[r2SCAN meta-GGA] Mo replacing Al near the interface of an amorphous Al2O3 layer on amorphous InGaZnO4, 0.6 Å into the amorphous Al2O3 from interface 2, at a site bonded to 4 O (remark: one site in one model; includes a wider rearrangement of the stack; not converged with the cell's size; an unsure charge correction; the same calculation in HSE06 missed its lab check): effective U for charge state +2 = 0.37 eV
[HSE06 hybrid DFT] gallium on the aluminum site near the Al2O3/Al0.25Ga0.75N(0001) interface, 1.7 Å into the amorphous Al2O3 from interface 1, the Ga face, (0001), of Al0.25Ga0.75N against Al2O3, at a site bonded to 5 O (remark: one site in one model; this method missed its lab check): effective U for charge state -1 = -1.07 eV
[HSE06 hybrid DFT] interstitial O near the interface of SiO2 on the polar faces of 4H-SiC, 3.9 Å into the amorphous SiO2 from interface 2, the C face, (000-1), of 4H-SiC against SiO2, bonded to 2 Si at charge 0, bonded to 2 Si at charge -2 (remark: one site in one model; includes a wider rearrangement of the stack; its rebonding leaves an atom further out short of a bond; the defect moves or rebonds away from this site; not converged with the cell's size; its depth differs with its charge; this method missed its lab check): effective U for charge state -1 = 0.20 eV
[HSE06 hybrid DFT] W replacing Hf near the interface of an amorphous HfO2 layer on amorphous SiO2, 0.3 Å into the amorphous HfO2 from interface 2, at a site bonded to 7 O (remark: one site in one model; includes a wider rearrangement of the stack; not converged with the cell's size; this method missed its lab check): effective U for charge state -1 = 0.15 eV, effective U for charge state -2 = 0.14 eV, effective U for charge state -3 = 1.15 eV
[r2SCAN meta-GGA] interstitial H atom near the interface of Al0.25Ga0.75As strained in-plane to GaAs(001), 7.0 Å into the GaAs from interface 2, bonded to 1 As + 1 Ga at charge +1, bonded to 1 Ga at charge -1 (remark: one site in one model; its depth differs with its charge; the same calculation in HSE06 missed its lab check): effective U for charge state 0 = -0.73 eV
[DD-PBE0] oxygen interstitial defect in a-In-Zn-O, In/Zn = 1/5, at a site where it rests at charge 0 as a peroxide ion, with O bonded to In at 2.16 Å, In at 2.21 Å, and O bonded to Zn at 1.97 Å, Zn at 2.00 Å (remark: a learned potential made the glass; not checked against measurements, and a related check on crystals missed; a single hole may be bound too weakly; one site in one model; includes a lasting rearrangement of the glass; a lower form of another sort isn't counted): correlation energy U = -0.58 eV
[TASK] interstitial-type H defect near the boundary of non-crystalline La2O3 on non-crystalline SiO2, 4.0 Å into the amorphous La2O3 from interface 1, bonded to 1 La + 1 O at charge +1, bonded to 3 La at charge -1 (remark: one site in one model; includes a wider rearrangement of the stack; the H stays a proton, with its electrons on the stack's own atoms; a charge may be bound only by the small cell; the same calculation in HSE06 missed its lab check): effective U for charge state 0 = -2.20 eV
[r2SCAN meta-GGA] O interstitial at the a-SiO2/a-InGaZnO4 interface, structural model 2, 6.3 Å into the amorphous InGaZnO4 from interface 2, bonded to 1 Ga + 1 In + 1 Zn at charge +2, bonded to 1 Ga + 1 In + 1 Zn at charge -2 (remark: one site in one model; the defect moves or rebonds away from this site; not converged with the cell's size; its depth differs with its charge; the same calculation in HSE06 missed its lab check): effective U for charge state -1 = -0.15 eV
[TASK] V_Ga near the Al2SiO5/(0001)-oriented GaN interface, 6.1 Å into the GaN from interface 1, the Ga face, (0001), of GaN against Al2SiO5, at a site bonded to 4 N (remark: one site in one model; a broken-symmetry spin state; the same calculation in HSE06 missed its lab check): effective U for charge state 0 = 0.73 eV
[TASK] oxygen interstitial near the interface between orthorhombic Hf0.5Zr0.5O2(100) and amorphous SiO2, 3.0 Å into the orthorhombic Hf0.5Zr0.5O2 from interface 2, bonded to 1 Hf + 2 Zr at charge +1, bonded to 1 Hf + 2 Zr at charge -2 (remark: one site in one model; the defect moves or rebonds away from this site; its depth differs with its charge; the same calculation in HSE06 missed its lab check): effective U for charge state -1 = -0.93 eV
[HISS] an O vacancy near the interface of HfSiO4 on Si(001), 0.8 Å into the amorphous HfSiO4 from interface 1, the upper (001) face of Si against HfSiO4, at a site bonded to 2 Si (remark: one site in one model; a nearby site is lower; a lower state of another sort isn't counted; a lower structure may be missing; the same calculation in HSE06 missed its lab check): effective U for charge state +1 = -0.40 eV
[HSE06 hybrid DFT] Zn replacing Hf near the interface of an amorphous HfO2 layer on amorphous InGaZnO4, 5.5 Å into the amorphous HfO2 from interface 2, at a site bonded to 7 O (remark: one site in one model; involves a charge at which the stack's own anions bond to each other; this method missed its lab check): effective U for charge state -1 = -0.89 eV
[TASK] an O vacancy near the interface of amorphous Al2O3 on ZnO(11-20), 0.5 Å into the ZnO from interface 1, at a site bonded to 1 Al + 3 Zn (remark: one site in one model; the same calculation in HSE06 missed its lab check): effective U for charge state +1 = -0.51 eV
[HSE06 hybrid DFT] V_Ga near the HfO2/(110)-oriented GaAs interface, 3.3 Å into the GaAs from interface 2, the lower (110) face of GaAs against HfO2, at a site bonded to 4 As (remark: one site in one model; the defect moves or rebonds away from this site; a broken-symmetry spin state; this method missed its lab check): effective U for charge state 0 = -0.70 eV
[HSE06 hybrid DFT] Ga replacing Hf near the interface of an amorphous HfO2 layer on amorphous InGa3Zn2O8, 0.8 Å into the amorphous HfO2 from interface 2, at a site bonded to 6 O (remark: one site in one model; involves a charge at which the stack's own anions bond to each other; this method missed its lab check): effective U for charge state 0 = -1.05 eV
[r2SCAN meta-GGA] interstitial H near the interface of SiO2 on relaxed Si0.5Ge0.5(001), 0.3 Å into the Si0.5Ge0.5 from interface 1, bonded to 2 Si at charge +1, bonded to 1 Si at charge -1 (remark: one site in one model; the same calculation in HSE06 missed its lab check): effective U for charge state 0 = -0.39 eV
[r2SCAN meta-GGA] an interstitial O2 molecule in amorphous In-Ga oxide (In:Ga = 1:5), at a site beside a void where it rests at charge 0 as a triplet O2 molecule, with O bonded to no metal, and O bonded to no metal (remark: a learned potential made the glass; not checked against measurements, and a related check on crystals missed; one site in one model): correlation energy U = -0.57 eV
[HISS] interstitial H near the interface of nitrided SiO2 on Si(110), 0.5 Å into the amorphous SiO2 from interface 1, bonded to 1 N at charge +1, bonded to 1 Si at charge -1 (remark: one site in one model; the H stays a proton, with its electrons on the stack's own atoms; the same calculation in HSE06 missed its lab check): effective U for charge state 0 = -0.53 eV
[HISS] interstitial-type O defect near the boundary of non-crystalline HfO2 on non-crystalline In2O3, 2.5 Å into the amorphous HfO2 from interface 1, bonded to 2 Hf + 1 O at charge +2, bonded to 3 Hf at charge -2 (remark: one site in one model; its depth differs with its charge; the same calculation in HSE06 missed its lab check): effective U for charge state +1 = -1.13 eV
[HSE06 hybrid DFT] a Si vacancy near the interface of Hf0.5Zr0.5O2/SiO2 on Si(001), 1.7 Å into the Si from interface 1, the upper (001) face of Si against SiO2, at a site bonded to 4 Si (remark: one site in one model; a nearby site is lower; a lower state of another sort isn't counted; includes a wider rearrangement of the stack; not converged with the cell's size; this method missed its lab check): effective U for charge state -1 = -0.19 eV
[HSE06 hybrid DFT] an Al vacancy near the interface of SiO2 on the polar faces of Al0.25Ga0.75N, 0.6 Å into the Al0.25Ga0.75N from interface 1, the metal face, (0001), of Al0.25Ga0.75N against SiO2, at a site bonded to 3 N + 1 O (remark: one site in one model; a broken-symmetry spin state; this method missed its lab check): effective U for charge state -1 = 0.75 eV
[TASK] a Si vacancy near the interface of Si4O5N2 on Si(001), 3.3 Å into the Si from interface 2, at a site bonded to 4 Si (remark: one site in one model; includes a wider rearrangement of the stack; the carrier is trapped on other atoms nearby; its rebonding leaves an atom further out short of a bond; not converged with the cell's size; a broken-symmetry spin state; the same calculation in HSE06 missed its lab check): effective U for charge state +1 = 0.54 eV, effective U for charge state 0 = 0.92 eV, effective U for charge state -1 = -0.10 eV
[TASK] O vacancy close to the o-Hf0.5Zr0.5O2(100)/a-Al2O3 heterointerface, 0.1 Å into the amorphous Al2O3 from interface 2, at a site bonded to 2 Al + 1 Hf + 1 Zr (remark: one site in one model; a lower structure may be missing; the same calculation in HSE06 missed its lab check): effective U for charge state +1 = -0.16 eV
[TASK] interstitial H atom near the interface of Al0.5Ga0.5N strained in-plane to GaN(0001), 2.6 Å into the Al0.5Ga0.5N from interface 2, the N face, (000-1), of GaN against Al0.5Ga0.5N, bonded to 1 Ga + 1 N at charge +1, bonded to 1 Al + 2 Ga at charge -1 (remark: one site in one model; the same calculation in HSE06 missed its lab check): effective U for charge state 0 = -2.00 eV